| formula | symmetry | theory | result |
|---|---|---|---|
| tetragonal palladium zinc arsenide (Pd12Zn3As) | No. 123 | r²SCAN | permittivity at 633 nm (ε1) -9.2; permittivity at 633 nm (ε2) 25 |
| C16H24Mn2N2O10 | P-1 | r²SCAN+rVV10 | electrons per atom (filled shells, N 2p) 2.9; band centre from the valence band top (filled shells, N 2p) -6.25 eV; electrons per atom (filled shells, H 1s) 0.6; band centre from the valence band top (filled shells, H 1s) -6.61 eV; electrons per atom (filled shells, Mn 3d) 5.2; band centre from the valence band top (filled shells, Mn 3d) -2.27 eV |
| Ac3FeGa2O9 | P-3m1 | r²SCAN+U | electrons per atom (filled shells, Fe 3d) 5.6; band centre from the valence band top (filled shells, Fe 3d) -5.81 eV; electrons per atom (filled shells, Ga 4s) 0.4; band centre from the valence band top (filled shells, Ga 4s) -6.52 eV; electrons per atom (filled shells, Ga 4p) 0.7; band centre from the valence band top (filled shells, Ga 4p) -4.35 eV |
| tetragonal praseodymium manganese silicide (PrMnSi) | No. 129 | r²SCAN | plasma frequency 2.13 eV; rms Fermi velocity 2.57 ×10⁵ m/s; resistivity times mean free path 31.2 ×10⁻¹⁶ Ω m²; lowest plasma frequency 1.49 eV; highest plasma frequency 2.39 eV; resistivity times mean free path along best axis 26.0 ×10⁻¹⁶ Ω m² |